Calculated properties

AM05 run on magnesium orthosilicate (Mg2SiO4) (P-3m1), Au at the Si position, substituted fraction x = 1/6 finished: cell spin magnetic moment = 1 μ_B, largest on-site spin moment = 0.503 μ_B
r2SCAN meta-GGA run on Ga2Al2N3As (Cm) finished: unit-cell parameter a = 22.58 Å, lattice parameter b = 3.329 Å, c lattice constant = 5.878 Å
MVS run on Sc2Pt5Zn, thin film exposing the (100) face, around 8 Å in thickness, indices relative to the ordered structure's axes, outermost Pt exchanged for Ir finished: WF = 3.91 eV
r2SCAN meta-GGA run on CsSiTe3 (Cc) finished: unit-cell parameter a = 8.556 Å, lattice parameter b = 14.15 Å, c lattice constant = 13.59 Å